Computed values

Q: What does one-shot HSE06 on r2SCAN+rVV10 orbitals and geometries give for an unsupported (101) nanosheet comprising 6 cationic layers of t-ZrO2 (P42/nmc) (Miller indices based on a 3.6 × 3.6 × 5.2 Å unit cell, unpassivated, 2 In_Zr + 1 V_O per 45 Å² cell, In in the first subsurface cation layer) (remark: the same calculation in r2SCAN+rVV10 missed its lab check; the doped film is only metastable with the dopants in the middle; includes a rearrangement of a face with the dopants in the middle)?
A: The In segregation energy relative to the film center, negative when favorable is -0.423 eV per In.

Task: estimate the PBEsol on r2SCAN+rVV10 geometries result for a freestanding (0001)-oriented film of wurtzite GaN (P63mc, 7 cation layers thick) (2×2 surface cell, positive face with 3 OH⁻ added, negative face with 3 H⁺ added, 1 In replacing Ga per 35 Å² cell, located in the positive face's outermost cation layer) (remark: the same calculation in r2SCAN+rVV10 missed its lab check).
Answer: In segregation energy relative to the film center, negative when favorable -1.225 eV per In